gas-phase dissociative electron attachment e⁻ + CuCp(thf) → Cu(thf) + Cp⁻, thf: tetrahydrofuran / r2SCAN-D4//ωB97X-D3(BJ) (remark: not checked against measurements) / thermochemical threshold energy at 0 K: 1.40 eV
gas-phase dissociative ionization e⁻ + CuCp(NMe3) → Cu(NMe3)⁺ + Cp + 2 e⁻ / B2GP-PLYP-D3(BJ)//ωB97X-D3(BJ) (remark: not checked against measurements) / thermochemical threshold energy at 0 K: 8.90 eV
gas-phase ion-pair formation e⁻ + SiH(vinyl) → SiH⁺ + C2H3⁻ + e⁻ / B2GP-PLYP-D3(BJ)//ωB97X-D3(BJ) (remark: not checked against measurements) / thermochemical threshold energy at 0 K: 10.86 eV
gas-phase dissociative electron attachment e⁻ + Se(OH)(OEt) → Se(OH)⁻ + OEt / PBE0-D3(BJ)//ωB97X-D3(BJ) (remark: not checked against measurements; a structure keeps a stray imaginary mode) / thermochemical threshold energy at 0 K: 0.61 eV